Simulation summary

## CH3CHOH adsorbed on Mo(110) precovered with 10.7 CO per nm², 1.12 nm² cell
rev-vdW-DF2 results
remark: includes a transfer of charge that depends on the cell, and is probably overstated
longest C-H bond length within the adsorbate: 1.11 Å
C-C bond length within the adsorbate: 1.46 Å
C-O bond length within the adsorbate: 1.26 Å
O-H bond length within the adsorbate: 1.08 Å